Computed values

Compound & Space group & Functional & Theoretical band gap E$_{g}$ [eV] \\
\hline
K2Zn3SnAs4 & Cm & HSE06 & 0.23 \\